DFT results

* monoclinic HfO2, Ba-C pair (Ba_Hf–C_O), charge +1, spin 1/2, on the O site with 3 Hf at a mean 2.08 Å, about C1 symmetry, nucleus: O with 4 Hf at 2.09 to 2.25 Å, 2.62 Å from the atom with the most spin: DFT-HSE06 (remark: this charge is never the stable one) isotropic ¹⁷O hyperfine coupling a -12.5 MHz, axial ¹⁷O hyperfine coupling b (A∥ = a + 2b) -3.08 MHz, quadrupole coupling eQVzz/h of ¹⁷O -1.06 MHz, field-gradient asymmetry η 0.88, net spin on the atom (in its Voronoi cell) 0.022 electrons, net s spin on the atom (in its PAW sphere) 0.001 electrons
* β-Ga2O3, Rh replacing Ga (Rh_Ga), charge +2, spin 1, on the Ga site with 6 O at a mean 2.00 Å, about Cs symmetry, nucleus: O with 3 Ga at 1.92 to 2.10 Å and 1 Rh at 2.01 Å, 2.01 Å from the atom with the most spin, mean of 2 alike: PBEsol on HSE06 geometries isotropic ¹⁷O hyperfine coupling a 0.19 MHz, axial ¹⁷O hyperfine coupling b (A∥ = a + 2b) -2.70 MHz, quadrupole coupling eQVzz/h of ¹⁷O -3.44 MHz, net spin on the atom (in its Voronoi cell) 0.024 electrons
* monoclinic ZrO2, Cl-Ta pair (Cl_O–Ta_Zr), charge +1, spin 1/2, on the O site with 3 Zr at a mean 2.09 Å, about C1 symmetry, nucleus: O with 2 Zr at 2.08 to 2.11 Å and 1 Ta at 2.10 Å, 2.1 Å from the atom with the most spin: PBEsol on HSE06 geometries isotropic ¹⁷O hyperfine coupling a 3.43 MHz, axial ¹⁷O hyperfine coupling b (A∥ = a + 2b) -3.69 MHz, quadrupole coupling eQVzz/h of ¹⁷O -2.27 MHz, net spin on the atom (in its Voronoi cell) 0.048 electrons
* alpha-Al2O3 [R-3c], La-Zr pair (La_Al–Zr_Al), charge 0, spin 1/2, about C3 symmetry, nucleus: O with 4 Al at 1.85 to 1.99 Å, 3.47 Å from the atom with the most spin, mean of 3 alike: r2SCAN on HSE06 geometries (remark: in a test radical the isotropic part was over 25% off the all-electron value) isotropic ¹⁷O hyperfine coupling a -1.78 MHz, axial ¹⁷O hyperfine coupling b (A∥ = a + 2b) -0.50 MHz
* HfZrO4 [Pc], Sc-vacancy pair (Sc_Hf–Va_O), polar orthorhombic phase, Hf and Zr in alternate (001) planes, charge +2, spin 1/2, on the O site with 2 Hf and 1 Zr at a mean 2.11 Å, about C1 symmetry, nucleus: O with 2 Zr at 2.02 to 2.30 Å and 1 Hf at 2.11 Å, 2.54 Å from the atom with the most spin: r2SCAN on HSE06 geometries (remark: in a test radical the isotropic part was over 25% off the all-electron value) isotropic ¹⁷O hyperfine coupling a -22.4 MHz, axial ¹⁷O hyperfine coupling b (A∥ = a + 2b) -22.6 MHz
* zircon-type HfSiO4, Co replacing Hf (Co_Hf), charge -1, spin 2, about C2v symmetry, nucleus: O with 1 Si at 1.63 Å, 1 Co at 2.07 Å and 1 Hf at 2.23 Å, 2.07 Å from the atom with the most spin, mean of 2 alike: DFT-HSE06 isotropic ¹⁷O hyperfine coupling a -21.2 MHz, axial ¹⁷O hyperfine coupling b (A∥ = a + 2b) -3.33 MHz, quadrupole coupling eQVzz/h of ¹⁷O -3.99 MHz, field-gradient asymmetry η 0.86, net spin on the atom (in its Voronoi cell) 0.098 electrons, net s spin on the atom (in its PAW sphere) 0.011 electrons